Sc4NiCu2Ga (R-3m), (11-20) surface, 9.1 Å film | PET-OMat-S (machine-learned potential) | surface energy 1.12 J m⁻²
MgTe₂ (No. 58), (010) facet, 7.0 Å thin film | DFT (LDA) (remark: doubtful: it includes the strain energy of another functional's geometry) | surface energy 0.38 J m⁻²
ScCu2Si (Cmcm), (001) surface, 9.5 Å film | PET-MAD-S 1.6 (machine-learned potential) | surface energy 1.91 J m⁻²
SrMg2Sn2 (P4/nmm), (100) surface, 4.7 Å film | DFT-r2SCAN | surface energy 0.62 J m⁻²
Li9BiSb2 (Immm), (001) surface, 6.9 Å film | DFT-HSE06 | surface energy 0.60 J m⁻²
Cu3Ge (I4/mmm), (100) surface, 7.3 Å film | HISS (remark: doubtful: it includes the strain energy of another functional's geometry) | surface energy 1.20 J m⁻²
TiTa₂Ru₄Al (No. 166), (112̄0) facet, 4.3 Å thin film | WC (remark: doubtful: it includes the strain energy of another functional's geometry) | surface energy 2.71 J m⁻²
Cu₂HfS₃ (No. 11), (010) facet, 9.1 Å thin film | SevenNet-l3i5 (machine-learned potential) | surface energy 0.51 J m⁻²
BeZnS₂ (No. 8), (010) facet, 3.6 Å thin film | DFT-PBEsol | surface energy 0.47 J m⁻²
La₂AgSi₃ (No. 187), (112̄0) facet, 6.3 Å thin film | DFT (LDA) (remark: doubtful: it includes the strain energy of another functional's geometry) | surface energy 1.31 J m⁻²
NbRh₂Al (No. 123), (110) facet, 4.1 Å thin film | DFT-HSE06 (remark: doubtful: it includes the strain energy of another functional's geometry) | surface energy 2.53 J m⁻²
Mg₂CoSn (No. 194), (112̄0) facet, 8.8 Å thin film | SevenNet-0 (machine-learned potential) | surface energy 0.86 J m⁻²